First-principles data

Compound & System & Functional & Remark & Result \\
\hline
2H-aluminium nitride & germanium atom occupying an aluminum lattice site neighboring the hydrogen interstitial (Ge_Al–H_i), charge +1, spin 1/2, about Cs symmetry, nucleus: Al with 4 N at 1.87 to 1.92 Å, 4.04 Å from the atom with the most spin, mean of 2 alike & PBEsol on HSE06 geometries & this charge is never the stable one & ²⁷Al CQ 3.75 MHz; net unpaired spin inside the atomic Voronoi polyhedron 0.009 electrons \\
three-coordinated Si defect (2 × Si, 1 × O neighbors) near the interface of Si(001) with HfSiO4 & 0.6 Å into the Si from interface 2, the lower (001) face of Si against HfSiO4, total charge 0, reaction: Si-H + H′2 → Si-H′ + HH′ & r²SCAN + harmonic transition-state theory & one path at one site in one model; only H's modes are counted; no tunnelling; the same calculation in HSE06 missed its lab check & KIE (kH/kD) of the forward reaction at 125 °C 2.4; KIE (kH/kD) of the forward reaction at 400 °C 2.1; H/D KIE for the reverse step at 125 °C 2.2; H/D KIE for the reverse step at 400 °C 2.1 \\
Ta(110) with its terrace covered by 0.8 Cl per nm² & etch step *Ta + *Cl → TaCl(g) (the Ta is an adatom, and takes Cl from the terrace), 1.23 nm² cell & r²SCAN+rVV10 & not checked against measurements; a higher saddle may lie on the way; the open-shell product is less sure & overall barrier height with desorption, max(Ej − Ei) for state j after state i 7.18 eV \\
O_i near SiO2/4H-SiC on the polar (0001) and (0001̄) faces (model 3) & 0.7 Å into the amorphous SiO2 from interface 1, the Si face, (0001), of 4H-SiC against SiO2, bonded to 1 C + 1 Si at charge +2, bonded to 2 Si at charge -2, Fermi level at the VBM of 4H-SiC, against O2 molecules & HISS & one site in one model; a charge may be bound only by the small cell; not checked against measurements & formation energy, charge state -1 0.29 eV \\
Mg/Rh(100), single adatom at a close-packed step & - & r²SCAN+rVV10 & this method missed its lab check on metal adatoms; the program warned about an electronic state; the slab's magnetism may be an artefact & adsorption energy of the adatom attached to the step from the lower terrace, free-atom reference (negative = bound) -3.733 eV \\
amorphous Ga2O3 & O atom (bonded to 3 Ga; 2.70 Å from the defect) at interstitial H (charge +1; as a hydroxyl; nearest metals Ga at 2.4 Å, Ga at 2.5 Å, Ga at 2.5 Å, Ga at 2.6 Å and Ga at 3.0 Å) & HSE06 on r²SCAN geometries & such values missed their lab check; a learned potential made the glass & C_Q (e²qQ/h) of ¹⁷O 6.71 MHz \\
InGaZnO4 (amorphous, surface OH: 6.9 nm⁻²) & those unreacted O-H bonds that were held in place (6 per cell) around the step O-WF5* + H2O → O-WF4(OH)* + HF (earlier: WF6 binds at O-H and loses F as HF), 1.2 nm² cell & finite-field PBEsol & not checked against measurements; one small patch, and a learned potential made the glass; the product may have lower forms; each bond is taken as a local mode & total IR absorption intensity of these bonds' stretches in the step's product state (E-field along the surface normal) 173 km/mol \\
amorphous GeS2 & one CO molecule, at one cell's bottleneck, centred 2.85 Å from the nearest atom of the undisturbed glass, closest contact C to S 3.21 Å & transition-state theory on r²SCAN+rVV10 & not checked against measurements; a learned potential made the glass; the barrier is only a lower bound for its path; uncertain by an order of magnitude or more; a real film may be far more permeable & log10 of that cell's dilute-gas permeability in mol/(m s Pa) at 25 °C -27.0; log10 of that cell's dilute-gas permeability in mol/(m s Pa) at 200 °C -22.2; log10 of that cell's dilute-gas permeability in mol/(m s Pa) at 400 °C -19.8 \\